When cubic TiAuAl (#216) is calculated with MS2 (remark: doubtful), the harmonic mean of the directional hole effective masses is 1.666 mₑ.
When trigonal PbMn2O6 (#162) is calculated with HSE06 (remark: not the ground state), the volume is 10.5 Å³ per atom.
We ran PBEsol on orthorhombic Pb2MgSSe2 (#44) (under uniaxial strain of -0.75% in the [100] direction) and found that its volume is 24.8 Å³ per atom.
When Ti4MoAl3 (I4/mmm) is calculated with PBEsol (remark: without LO-TO splitting), the highest-frequency Γ mode without LO–TO splitting is 349 cm^-1.
We ran r²SCAN on monoclinic KAsF4 (#5) (+1.5% biaxial strain parallel to (001)) and found that its static dielectric constant κ is 6.2.
We ran r²SCAN+D3(BJ)-ATM on monoclinic LaSO3Cl (#11) and found that its static dielectric constant κ is 9.0.
When cubic VCu7 (#225) is calculated with PBEsol, the density of states within about 0.2 eV of the Fermi energy is 0.644 states/eV per atom, the spin polarisation of the electronic states near the Fermi level is 25.35 %, the Voigt–Reuss–Hill shear modulus is 49.73 GPa, the Young's modulus E in the Hill approximation is 135.1 GPa, the second-order elastic constant C11 is 189.6 GPa and the second-order elastic constant C12 is 144.2 GPa.
When tetragonal Ca6AgAuGa4 (#139) is calculated with PET-OMat-S (machine-learned potential) (remark: without LO-TO splitting), the highest-frequency Γ mode without LO–TO splitting is 202 cm^-1.
When orthorhombic V2TaSn (#63) is calculated with r²SCAN, the density of states within about 0.2 eV of the Fermi energy is 0.768 states/eV per atom.
When orthorhombic RuPt3 (#47) is calculated with PBEsol+SOC, the density of states within about 0.2 eV of the Fermi energy is 1.302 states/eV per atom and the mean magnitude of the group velocity on the Fermi surface is 3.013 10⁵ m/s.
When orthorhombic Co3RhFe2Ga2 (#69) is calculated with PBEsol, the formation energy per atom is -0.21 eV per atom.
When triclinic InSeH (#1) is calculated with rev-vdW-DF2, the volume is 25.2 Å³ per atom.